Calculations on a Ga atom (bonded to 4 O; 2.93 Å from the defect) at an O vacancy (charge +2; the missing O was bonded to 2 Ga and 1 Zn; nearest metals Ga at 2.5 Å, Ga at 2.9 Å, Zn at 3.0 Å, Ga at 3.6 Å and In at 3.8 Å) in amorphous InGaZnO4 of low density (4.75 g/cm³) with r²SCAN (remark: not checked against measurements; a learned potential made the glass; without the cell's charged background, about 0.2 eV higher per unit of positive charge; with the core hole its sign may differ) yield an initial-state Ga 1s core-level shift (CLS) from the mean Ga binding energy in the defect-free film of 0.65 eV and an initial-state ΔBE(Ga 1s) vs. the same atom without the defect of 0.99 eV.
Calculations on a Ga atom (bonded to 4 O; 3.94 Å from the defect) at an O vacancy holding one H (charge -1; as H on metal; the missing O was bonded to 4 Zn; nearest metals Zn at 1.4 Å, Zn at 1.6 Å, Zn at 1.8 Å, Zn at 2.2 Å and Zn at 3.6 Å) in amorphous GaZnO_x (Ga/Zn = 1/5) with r²SCAN (remark: not checked against measurements; a learned potential made the glass; metals trap two of the electrons, and in HSE06 such forms are almost never as stable as charge +1; without the cell's charged background, about 0.2 eV higher per unit of positive charge; with the core hole its sign may differ) yield an initial-state Ga 1s core-level shift (CLS) from the mean Ga binding energy in the defect-free film of 0.33 eV and an initial-state ΔBE(Ga 1s) vs. the same atom without the defect of 0.22 eV.
Calculations on a Ga atom (bonded to 4 O; 3.95 Å from the defect) at an O vacancy holding one H (charge -1; as H on metal; the missing O was bonded to 3 Ga; nearest metals In at 1.6 Å, Zn at 1.7 Å, In at 2.6 Å, Ga at 2.7 Å and Zn at 3.9 Å) in amorphous oxide with a metal composition of In:Ga:Zn = 1:2:1 with r²SCAN (remark: not checked against measurements; a learned potential made the glass; metals trap two of the electrons, and in HSE06 such forms are almost never as stable as charge +1; without the cell's charged background, about 0.2 eV higher per unit of positive charge; with the core hole its sign may differ) yield an initial-state Ga 1s core-level shift (CLS) from the mean Ga binding energy in the defect-free film of 0.28 eV and an initial-state ΔBE(Ga 1s) vs. the same atom without the defect of 0.03 eV.
Calculations on a Ga atom (bonded to 4 O; 3.93 Å from the defect) at an O vacancy holding two H (charge 0; as two H on metals; the missing O was bonded to 1 Ga and 3 Zn; nearest metals Zn at 1.6 Å, Ga at 1.9 Å, Zn at 1.9 Å, Zn at 3.0 Å and Zn at 3.2 Å) in amorphous GaZnO_x (Ga/Zn = 1/2) with r²SCAN (remark: not checked against measurements; a learned potential made the glass; with the core hole its sign may differ) yield an initial-state Ga 1s core-level shift (CLS) from the mean Ga binding energy in the defect-free film of 0.05 eV and an initial-state ΔBE(Ga 1s) vs. the same atom without the defect of 0.10 eV.
Calculations on a Ga atom (bonded to 4 O; 2.93 Å from the defect) at interstitial H (charge -1; as H on metal; nearest metals Ga at 1.6 Å, Zn at 2.0 Å, Ga at 2.6 Å, Ga at 2.9 Å and Ga at 3.0 Å) in amorphous oxide with a metal composition of In:Ga:Zn = 1:3:2 with r²SCAN (remark: not checked against measurements; a learned potential made the glass; usually not the lowest form at this charge; without the cell's charged background, about 0.2 eV higher per unit of positive charge; with the core hole its sign may differ) yield an initial-state Ga 1s core-level shift (CLS) from the mean Ga binding energy in the defect-free film of 0.22 eV and an initial-state ΔBE(Ga 1s) vs. the same atom without the defect of -0.18 eV.
With r²SCAN, we obtain for a Ga atom (bonded to 4 O; 2.96 Å from the defect) at interstitial H (charge -1; as a hydroxyl; nearest metals Zn at 2.5 Å, Zn at 2.6 Å, Ga at 2.7 Å, In at 2.8 Å and Ga at 3.0 Å) in amorphous oxide with a metal composition of In:Ga:Zn = 2:1:1 (remark: not checked against measurements; a learned potential made the glass; the structure isn't a minimum in HSE06; metals trap two of the electrons, and in HSE06 such forms are almost never as stable as charge +1; includes a lasting rearrangement of the glass; without the cell's charged background, about 0.2 eV higher per unit of positive charge; with the core hole its sign may differ) an initial-state Ga 1s core-level shift (CLS) from the mean Ga binding energy in the defect-free film of 0.03 eV and an initial-state ΔBE(Ga 1s) vs. the same atom without the defect of 0.10 eV.
Calculations on a Ga atom (neighbours O at 1.81 and 1.89 Å; H at 1.58 and 1.62 Å; nearest metal Ga at 3.03 Å; 1.58 Å from the defect) at an O vacancy holding two H (charge 0; as two H on metals; the missing O was bonded to 2 In, 1 Ga and 1 Zn; nearest metals In at 1.8 Å, Ga at 2.1 Å, Zn at 2.4 Å, In at 2.4 Å and In at 3.4 Å) in amorphous oxide with a metal composition of In:Ga:Zn = 2:3:1 with r²SCAN (remark: not checked against measurements; a learned potential made the glass; with the core hole its sign may differ) yield an initial-state Ga 1s core-level shift (CLS) from the mean Ga binding energy in the defect-free film of 0.30 eV and an initial-state ΔBE(Ga 1s) vs. the same atom without the defect of 0.47 eV.
With r²SCAN, we obtain for a Ga atom (bonded to 4 O; to 5 O without the defect; 2.07 Å from the defect) at an O vacancy (charge +2; the missing O was bonded to 3 In and 1 Ga; nearest metals Ga at 2.1 Å, In at 2.4 Å, In at 2.6 Å, Ga at 3.2 Å and In at 3.3 Å) in amorphous InGaO_x (In/Ga = 2/1) (remark: not checked against measurements; a learned potential made the glass; without the cell's charged background, about 0.2 eV higher per unit of positive charge; with the core hole its sign may differ) an initial-state Ga 1s core-level shift (CLS) from the mean Ga binding energy in the defect-free film of 0.25 eV and an initial-state ΔBE(Ga 1s) vs. the same atom without the defect of 0.34 eV.
With r²SCAN, we obtain for a Ga atom (bonded to 4 O; to 5 O without the defect; 2.61 Å from the defect) at an O vacancy (charge +2; the missing O was bonded to 3 Ga; nearest metals Ga at 2.6 Å, Ga at 2.8 Å, Ga at 2.8 Å, Ga at 3.0 Å and Ga at 3.2 Å) in amorphous Ga2O3 (remark: not checked against measurements; a learned potential made the glass; without the cell's charged background, about 0.2 eV higher per unit of positive charge; with the core hole its sign may differ) an initial-state Ga 1s core-level shift (CLS) from the mean Ga binding energy in the defect-free film of 0.48 eV and an initial-state ΔBE(Ga 1s) vs. the same atom without the defect of 0.06 eV.
Calculations on a Ga atom (bonded to 4 O; to 5 O without the defect; 2.26 Å from the defect) at an O vacancy (charge 0; the missing O was bonded to 4 Ga; nearest metals Ga at 1.8 Å, Ga at 2.1 Å, Ga at 2.3 Å, Ga at 2.3 Å and Ga at 3.2 Å) in amorphous InGaO_x (In/Ga = 1/2) with r²SCAN (remark: not checked against measurements; a learned potential made the glass; with the core hole its sign may differ) yield an initial-state Ga 1s core-level shift (CLS) from the mean Ga binding energy in the defect-free film of 0.09 eV and an initial-state ΔBE(Ga 1s) vs. the same atom without the defect of 0.38 eV.
Calculations on a Ga atom (with a share of the trapped electrons; neighbours O at 1.89, 1.91 and 1.94 Å; nearest metal Zn at 2.70 Å; 1.74 Å from the defect) at an O vacancy (charge 0; the missing O was bonded to 2 In, 1 Ga and 1 Zn; nearest metals Zn at 1.7 Å, Ga at 1.7 Å, In at 2.6 Å, In at 3.0 Å and In at 3.7 Å) in amorphous oxide with a metal composition of In:Ga:Zn = 3:2:1 with r²SCAN (remark: not checked against measurements; a learned potential made the glass; with the core hole its sign may differ) yield an initial-state Ga 1s core-level shift (CLS) from the mean Ga binding energy in the defect-free film of -0.07 eV and an initial-state ΔBE(Ga 1s) vs. the same atom without the defect of 0.01 eV.
Calculations on a Ga atom (with a share of the trapped electrons; neighbours O at 1.88, 1.91 and 2.00 Å; nearest metal Zn at 2.38 Å; 1.34 Å from the defect) at an O vacancy holding one H (charge -1; as H on metal; the missing O was bonded to 2 Ga and 2 Zn; nearest metals Ga at 1.3 Å, Zn at 1.8 Å, Zn at 2.1 Å, Zn at 3.2 Å and Zn at 3.4 Å) in amorphous GaZnO_x (Ga/Zn = 1/1) with r²SCAN (remark: not checked against measurements; a learned potential made the glass; metals trap two of the electrons, and in HSE06 such forms are almost never as stable as charge +1; without the cell's charged background, about 0.2 eV higher per unit of positive charge; with the core hole its sign may differ) yield an initial-state Ga 1s core-level shift (CLS) from the mean Ga binding energy in the defect-free film of -0.50 eV and an initial-state ΔBE(Ga 1s) vs. the same atom without the defect of -0.30 eV.
With r²SCAN, we obtain for a Ga atom (bonded to 6 O; 3.44 Å from the defect) at an O vacancy holding two H (charge 0; as two H on metals; the missing O was bonded to 1 In and 3 Ga; nearest metals Ga at 2.1 Å, Ga at 2.1 Å, In at 2.3 Å, Ga at 2.8 Å and In at 3.5 Å) in amorphous InGaO_x (In/Ga = 1/5) (remark: not checked against measurements; a learned potential made the glass; with the core hole its sign may differ) an initial-state Ga 1s core-level shift (CLS) from the mean Ga binding energy in the defect-free film of -0.44 eV and an initial-state ΔBE(Ga 1s) vs. the same atom without the defect of -0.04 eV.
Calculations on a Ga atom (bonded to 4 O; 3.74 Å from the defect) at interstitial H (charge -1; as H on metal; nearest metals Zn at 1.6 Å, Ga at 2.4 Å, Zn at 2.8 Å, Zn at 2.9 Å and Zn at 3.0 Å) in amorphous oxide with a metal composition of In:Ga:Zn = 1:3:6 with r²SCAN (remark: not checked against measurements; a learned potential made the glass; usually not the lowest form at this charge; without the cell's charged background, about 0.2 eV higher per unit of positive charge; with the core hole its sign may differ) yield an initial-state Ga 1s core-level shift (CLS) from the mean Ga binding energy in the defect-free film of 0.17 eV and an initial-state ΔBE(Ga 1s) vs. the same atom without the defect of 0.04 eV.
Calculations on a Ga atom (bonded to 5 O; 3.53 Å from the defect) at interstitial H (charge -1; as H on metal; nearest metals In at 1.9 Å, In at 2.0 Å, Ga at 2.6 Å, In at 2.9 Å and Ga at 3.4 Å) in amorphous InGaO_x (In/Ga = 1/1) with r²SCAN (remark: not checked against measurements; a learned potential made the glass; usually not the lowest form at this charge; includes a lasting rearrangement of the glass; without the cell's charged background, about 0.2 eV higher per unit of positive charge; with the core hole its sign may differ) yield an initial-state Ga 1s core-level shift (CLS) from the mean Ga binding energy in the defect-free film of 0.22 eV and an initial-state ΔBE(Ga 1s) vs. the same atom without the defect of 0.11 eV.
With r²SCAN, we obtain for a Ga atom (bonded to 4 O; 3.29 Å from the defect) at an O vacancy holding one H (charge -1; as H on metal; the missing O was bonded to 3 Ga; nearest metals Ga at 1.4 Å, Ga at 1.6 Å, Ga at 2.2 Å, Ga at 3.4 Å and Zn at 3.4 Å) in amorphous GaZnO_x (Ga/Zn = 2/1) (remark: not checked against measurements; a learned potential made the glass; metals trap two of the electrons, and in HSE06 such forms are almost never as stable as charge +1; without the cell's charged background, about 0.2 eV higher per unit of positive charge; with the core hole its sign may differ) an initial-state Ga 1s core-level shift (CLS) from the mean Ga binding energy in the defect-free film of -0.24 eV and an initial-state ΔBE(Ga 1s) vs. the same atom without the defect of -0.41 eV.